First-principles data

Compound & Symmetry & Method & Compressive thermal stress along a per unit temperature rise in a fixed cell at 300 K [MPa/K] & Temperature derivative of thermal pressure in the b direction at 300 K [MPa/K] & Thermal pressure coefficient along the c axis at 300 K [MPa/K] \\
\hline
CrB-type YSi & Cmcm, #63 & r2SCAN & 2.3 & 2.6 & 2.9 \\
Ga$_3$AlP$_4$ & I$\bar{4}$2m, #121 & r2SCAN & 1.3 & 1.3 & 1.2 \\
beta-Mn$_3$Al$_9$Si & - & r2SCAN & 4.1 & 4.1 & 4.1 \\
MgTi$_2$O$_4$ & I4$_1$/a, #88 & r²SCAN+U & 2.6 & 2.6 & 2.4 \\
Cu$_2$HgO$_4$ & I4$_1$/a, #88 & r2SCAN & 3.7 & 3.7 & 3.6 \\
CuGe2P3 & Imm2 & r2SCAN & 1.7 & 1.9 & 1.9 \\
CrNb$_4$S$_8$ & P6$_3$/mmc, #194 & r2SCAN & 2.1 & 2.1 & 2.0 \\
SrRu$_2$P$_2$ & I4/mmm, #139 & r2SCAN & 2.4 & 2.4 & 2.3 \\
MAX-phase Zr$_2$InN & - & r2SCAN & 3.6 & 3.6 & 3.0 \\
Zr$_5$Ge$_3$ & P6$_3$/mcm, #193 & r2SCAN & 2.5 & 2.5 & 3.7 \\
Ba$_3$Lu$_4$O$_9$ & R3, #146 & r2SCAN & 3.1 & 3.1 & 3.4 \\
Ga2(SeO4)3 & R-3 & r2SCAN & 1.4 & 1.4 & 0.99 \\
TiNb$_3$O$_6$ & R$\bar{3}$, #148 & r²SCAN+U & 2.3 & 2.3 & 2.3 \\
Gd$_2$Mo$_2$O$_7$ & I4$_1$/a, #88 & r²SCAN+U & 5.1 & 5.1 & 5.5 \\
MnP-type PdSi & Pnma & r2SCAN & 5.1 & 3.9 & 6.0 \\
A-type La$_2$O$_3$ & - & r2SCAN & 5.1 & 5.1 & 4.2 \\
FeB4 & Pnnm & r2SCAN & 6.1 & 4.8 & 3.4 \\
rutile-type RuO$_2$ & - & r2SCAN & 3.8 & 3.8 & 2.0 \\
Ca2SnO4 & Pbam & r2SCAN & 3.9 & 3.5 & 3.8 \\
SrZnO$_2$ & Pnma, #62 & r2SCAN & 2.8 & 3.8 & 4.0 \\
tetragonal Y$_2$Ge$_2$O$_7$ & - & r2SCAN & 1.9 & 1.9 & 1.6 \\
YIr$_3$B$_2$ & P6/mmm, #191 & r2SCAN & 5.8 & 5.8 & 8.1 \\
rhombohedral YOF & R-3m & r2SCAN & 4.8 & 4.8 & 5.2 \\
Pb$_2$ZrTiO$_6$ & P4mm, #99 & r2SCAN & 3.2 & 3.2 & 0.41 \\